Computed values

NbSn2S6 (C2/m) | HISS | near-Fermi-level density of states (DOS, window half-width ≈ 0.4 eV) 0.163 states/eV per atom
orthorhombic Ba2Zn3In4Ga (C222), germanium-on-indium substitution (Ge_In) (site 2 of 3), 1-in-12 replacement | DFT-LDA | near-Fermi-level density of states (DOS, window half-width ≈ 0.4 eV) 0.374 states/eV per atom